Simulation summary

Compound, System, Theory, Remark, "Mean distance from N to 3 O neighbours (for the defect's N, 96-site cell, one k-point) [Å]", Net spin moment [μB]
monoclinic hafnium oxide, "Nᵢ–Sn_Hf, charge state +3, C1 symmetry", r2SCAN, the structure may be metastable in r2SCAN, 1.416, 0